F-modified Al(111) (21.8 F nm⁻² added to the bare surface), recoil ejection of F from the surface, single trajectory, topmost F bonded to 2 Al atoms of the slab and given 9.782 eV of kinetic energy along the outward normal, 0.83 nm² supercell, T = 0 K
functional: r2SCAN molecular dynamics
remark: the fragment may still share charge with the slab where its flight was stopped
magnetization integrated over the atomic spheres of the F at 5.53 fs: 0.00 μ_B
magnetization integrated over the atomic spheres of the F at 11.71 fs: 0.00 μ_B
magnetization integrated over the atomic spheres of the F at 17.67 fs: 0.00 μ_B
magnetization integrated over the atomic spheres of the F at 26.07 fs: 0.00 μ_B
magnetization integrated over the atomic spheres of the F at 36.06 fs: 0.00 μ_B
magnetization integrated over the atomic spheres of the F at 45.71 fs: 0.00 μ_B